{"formula": "ordered Hf0.5Zr1.5MoN3", "sg": "P-3m1, No. 164", "case": "biaxially strained by -1% in the (11-20) plane", "xc": "PBEsol", "volume [A^3/atom]": 11}
{"formula": "ordered WS1.25Se0.75", "sg": "Cm, No. 8", "case": "+0.5% axial strain in the [001] direction", "xc": "PBE+D3(BJ)", "volume [A^3/atom]": 18}
{"formula": "Ba1 Hf2 S6 W2", "sg": "P4/mmm, No. 123", "xc": "PBEsol", "unit-cell edge length a [angstrom]": 4.812, "lattice constant c [angstrom]": 9.315, "density [g cm⁻³]": 8.116, "mean nearest-neighbour distance [angstrom]": 2.509}
{"formula": "Fe1 Mn1 Ni6", "sg": "P4/mmm, No. 123", "case": "biaxially strained by +0.5% in the (100) plane", "xc": "PBE", "lattice constant c [angstrom]": 7.145, "density [g cm⁻³]": 8.506, "mean nearest-neighbour distance [angstrom]": 2.498, "min. Mn–1NN distance [angstrom]": 2.515, "longest Mn bond length in the first coordination shell [angstrom]": 2.548}
{"formula": "ordered InGa0.5Al0.5O3", "sg": "P-6m2, No. 187", "xc": "WC", "electron band mass [m₀]": 0.23}
{"formula": "β-Si3N4", "sg": "P63/m", "case": "+2% biaxial strain in the (10-10) plane, other dimensions held", "xc": "HSE06@PBE", "theoretical band gap [eV]": 5.4, "experiment": "unstrained Si3N4 (amorphous): band gap 5.0 eV (298 K)"}
{"formula": "Al11 Ti3 W2", "sg": "P4mm, No. 99", "case": "-2.4% axial strain in the [110] direction", "xc": "r2SCAN", "density of electronic states g(E) within roughly 0.4 eV on either side of the Fermi level [states/eV per atom]": 0.342}
{"formula": "Ga1 Mn1", "sg": "Pm-3m, No. 221", "xc": "PBEsol", "remark": "not the ground state", "net magnetization [Bohr magnetons per atom]": 0.0}